When LaLuO3 crystallized in a perovskite lattice ((111) epitaxial film at a biaxial misfit strain of +2%, P21/c phase, pseudocubic axes chosen so that a ≤ b ≤ c) is calculated with PBEsol on r²SCAN+rVV10 geometries (remark: not checked against measurements), the average BEC of La along a is 4.30 e, the mean Born effective charge Z*_bb of La is 4.30 e, the mean Z*_cc(La) is 3.77 e, the average BEC of Lu along a is 3.83 e, the mean Born effective charge Z*_bb of Lu is 3.83 e and the mean Z*_cc(Lu) is 3.80 e.